formula, space group, case, method, result
AlGa2In2Sb5, No. 160, -, HISS+SOC, theoretical bandgap 0.27 eV
NbZrSe4, No. 10, -, r2SCAN+rVV10, density of states N(E) averaged over approximately E_F ± 0.2 eV 0.429 states/eV per atom; G_H 28.04 GPa; E_Hill 67.89 GPa; Poisson's ratio (Hill) 0.210
Zr2NbC, No. 63, +2% equibiaxial strain in (010), PBEsol, cell volume per atom 16.6 Å³/atom
Rh3PtB4, C222, -, PET-OMat-S (machine-learned potential), formation energy per atom -0.01 eV per atom
ScAsS3Se, No. 1, -, SevenNet-l3i5 (machine-learned potential), cell volume per atom 25.3 Å³/atom
Sc3In2GaN6, P3m1, +3.38% shear strain between [1-100] and [0001], evGW@r2SCAN, theoretical bandgap 2.33 eV
ScGd3N, No. 221, -, optB86b-vdW+U, density of states N(E) averaged over approximately E_F ± 0.2 eV 0.993 states/eV per atom; near-E_F spin polarization -10.44 %; largest local magnetic moment (spin contribution) 7.018 Bohr magnetons
TiCaK2S4, No. 10, -, r2SCAN, cell volume per atom 23.6 Å³/atom